Task: estimate the DFT-r2SCAN result for an O atom (bonded to 1 In, 1 Ga and 1 Zn; 2.86 Å from the defect) at an O vacancy holding one H (charge -1; as H on metal; the missing O was bonded to 2 Ga and 1 Zn; nearest metals Ga at 1.7 Å, Ga at 1.8 Å, Zn at 3.1 Å, Zn at 3.3 Å and In at 3.4 Å) in amorphous InGaZnO₄ with a low mass density of 5.24 g cm⁻³ (remark: such values missed their lab check; a learned potential made the glass; metals trap two of the electrons, and in HSE06 such forms are almost never as stable as charge +1).
Answer: ¹⁷O QCC (C_Q) 4.99 MHz and EFG asymmetry parameter η 0.39